r2SCAN molecular dynamics run on OH-covered amorphous HfO₂ (6.7 nm⁻²) whose OH was then replaced by Cl at 5.0 nm⁻², recoil ejection of Cl from the surface, kick along the outward normal to the Cl atom, which has 3 Cl-Hf bonds to the surface and lies 2.01 Å below the highest atom, 1.19 nm² cell at 0 K, one trajectory after a recoil of 7.69 eV (remark: the fragment may still share charge with the slab where its flight was stopped; a learned potential made the glass) finished: backward pull on the Cl atom 8.38 fs into the trajectory = 2.20 eV/Å, backward pull on the Cl atom 17.32 fs into the trajectory = 2.48 eV/Å, backward pull on the Cl atom 26.32 fs into the trajectory = 2.14 eV/Å, backward pull on the Cl atom 36.82 fs into the trajectory = 1.58 eV/Å, backward pull on the Cl atom 48.82 fs into the trajectory = 1.10 eV/Å, backward pull on the Cl atom 62.32 fs into the trajectory = 0.80 eV/Å
r2SCAN molecular dynamics run on initially unterminated α-Al₂O₃(0001) carrying O-to-2 Cl replacements at 2.9 per nm², recoil ejection of Cl from the surface, kick along the outward normal to the Cl atom, which has 2 Cl-Al bonds to the surface and lies 0.24 Å below the highest atom, 1.37 nm² cell at 0 K, one trajectory after a recoil of 7.816 eV (remark: the fragment may still share charge with the slab where its flight was stopped) finished: backward pull on the Cl atom 8.36 fs into the trajectory = 2.91 eV/Å, backward pull on the Cl atom 17.72 fs into the trajectory = 2.84 eV/Å, backward pull on the Cl atom 26.6 fs into the trajectory = 2.29 eV/Å, backward pull on the Cl atom 38.8 fs into the trajectory = 1.62 eV/Å, backward pull on the Cl atom 52.81 fs into the trajectory = 0.93 eV/Å, backward pull on the Cl atom 65.7 fs into the trajectory = 0.63 eV/Å